DFT results

SnS-type monolayer of PbGeS2 (Ge and S above, Pb and S below), coherent switching, fixed cell
functional: GGA-PBEsol
remark: not checked against measurements
activation barrier for polarization switching: 80.91 meV per 4-atom cell

an SnS-type monolayer of PbGeSe2 (Ge and Se above, Pb and Se below), uniform polarization reversal at fixed lattice
functional: DFT-LDA
remark: not checked against measurements
activation barrier for polarization switching: 46.91 meV per 4-atom cell